PbBi2O4 in #3; optB86b-vdW; theoretical difference between the minimum direct gap and the fundamental band gap of the freestanding monolayer: 0.01 eV; single-layer E_vac − E_VBM (E_vac − E_F for a metal): 4.56 eV; ΔE_vac across an isolated layer: 0.00 eV; theoretical band gap increase from bulk to freestanding monolayer: 0.07 eV; 2D magnetization M_2D of a freestanding layer: 0 μB per nm²
Bi2Cr5O18 in #5; r2SCAN+rVV10; theoretical difference between the minimum direct gap and the fundamental band gap of the freestanding monolayer: 0.11 eV; single-layer E_vac − E_VBM (E_vac − E_F for a metal): 9.01 eV; ΔE_vac across an isolated layer: 0.00 eV; theoretical band gap increase from bulk to freestanding monolayer: -0.04 eV; 2D magnetization M_2D of a freestanding layer: 0 μB per nm²
InGa2Te3 in #12; r2SCAN+rVV10; theoretical difference between the minimum direct gap and the fundamental band gap of the freestanding monolayer: 0.00 eV; single-layer E_vac − E_VBM (E_vac − E_F for a metal): 5.25 eV; ΔE_vac across an isolated layer: 0.00 eV; theoretical band gap increase from bulk to freestanding monolayer: 0.37 eV; 2D magnetization M_2D of a freestanding layer: 0 μB per nm²
Tl2Ge3S4 in #164, orbitals: Ge S Tl; r2SCAN+rVV10; theoretical difference between the minimum direct gap and the fundamental band gap of the freestanding monolayer: 0.19 eV; single-layer E_vac − E_VBM (E_vac − E_F for a metal): 3.62 eV; ΔE_vac across an isolated layer: 0.00 eV; theoretical band gap increase from bulk to freestanding monolayer: 0.35 eV; 2D magnetization M_2D of a freestanding layer: 0 μB per nm²